Computed values

mBEEF run on CdGeTeO6 [P312], (11-20) surface, d_slab = 5.1 Å finished: calculated band gap = 1.81 eV
r2SCAN run on AgBiSF2 [Cmcm], (100) surface, d_slab = 7.6 Å finished: electron affinity = 3.30 eV
MACE-MPA-0 (machine-learned potential) run on V2CS [R-3m], neutral missing S atom (Va_S), supercell size: 28 atoms, reference: pure elements finished: formation energy = 1.59 eV
PBEsol+DMFT run on chalcopyrite ZnSiAs2, Ni substituting for Zn (Ni_Zn), 1 out of 8 finished: largest lasting moment of a d shell in the paramagnet = 0.463 μB, largest instantaneous moment of a d shell = 1.022 μB
r2SCAN run on Ta5Sn, (010)-oriented slab, roughly 14 Å in thickness, corresponding to a {110} face of the cubic parent finished: work function = 5.00 eV
TPSS run on CaTcF6 [Fm-3m], neutral missing Tc atom (V_Tc), supercell size: 32 atoms, reference: pure elements (remark: doubtful: it includes the strain energy of another functional's geometry) finished: formation energy = 11.79 eV
PBEsol run on Sc4CdAg [Cmmm] finished: density of states within about 0.4 eV of the Fermi level = 1.417 states/eV per atom, energy of mixing from Sc2Cd and Sc2Ag in the I4/mmm structure = 11.85 meV/atom
r2SCAN run on Nb5MoC3N3 [P3m1], neutral N vacancy (site 1 of 3), 48-atom cell finished: mean outward shift of the defect site's first shell of neighbours = 0.002 Å, largest shift of a host atom = 0.050 Å